| Crystal | Case | Theory | Remark | Result |
|---|---|---|---|---|
| bare amorphous InGaZnO4 | surface Zn atom (bonded to 3 O, and to As of the adsorbate; 1.6 Å below the adsorbate-free surface's top heavy atom) beside intact adsorbed AsH3, coverage 0.86 per nm² | r2SCAN on r2SCAN+rVV10 geometries | one small patch, and a learned potential made the glass | Bader effective charge of zinc in the ground state 1.18 e; q_Bader(Zn) with the core hole (hole charge included) 1.74 e |
| hydroxylated wurtzite ZnO(0001), with 5.6 bridging OH per nm² | surface Zn atom (bonded to 4 O; 1.2 Å below the adsorbate-free surface's top heavy atom; one of 4 alike) beside reacted SiMe3Cl (split into C3H9Si (on O) and Cl (on Zn)), coverage 0.92 per nm² | r2SCAN on r2SCAN+rVV10 geometries | the slab has an unscreened polarization field; other products may be lower | Bader effective charge of zinc in the ground state 1.31 e; q_Bader(Zn) with the core hole (hole charge included) 1.87 e; highest minus lowest initial-state Zn 2p3/2 core-level shift (CLS) among like atoms 0.42 eV |